DFT results

[r2SCAN-L] Ga₂AsSb (Pmn2₁, orthorhombic), substitutional Sn impurity at the Ga site (next to 1 As and 3 Sb), 1 in 16 (remark: doubtful: it includes the strain energy of another functional's geometry): substitutional energy = 1.2 eV
[r²SCAN] L12 TiPd₃, substitutional Cu impurity at the Ti site, 1 in 8: substitutional energy = 1.5 eV
[SevenNet-l3i5 (machine-learned potential)] InGaAs2 (Pmm2), Bi substituting for As (next to 3 Ga and 1 In), 1 in 12: substitutional energy = 0.9 eV
[r2SCAN+rVV10] Hg₂ZnSTe₂ (Cm, monoclinic), substitutional Sb impurity at the Te site (site 2 of 4), 1 in 12: substitutional energy = 1.0 eV
[PBEsol] A15 Mo₃Ge, substitutional Sb impurity at the Mo site, 1 in 24: substitutional energy = 2.9 eV
[HSE06] Sr₂NiGe (R3m, rhombohedral), substitutional Zn impurity at the Ge site, 1 in 7: substitutional energy = 1.0 eV
[AM05] Sc₃AlO₆ (Cmc2₁, orthorhombic), substitutional Cl impurity at the O site (site 2 of 4), 1 in 24 (remark: doubtful: it includes the strain energy of another functional's geometry): substitutional energy = 5.4 eV
[HSE06] TiGaAl (I41/amd), Nb substituting for Ti, 1 in 8: substitutional energy = 0.3 eV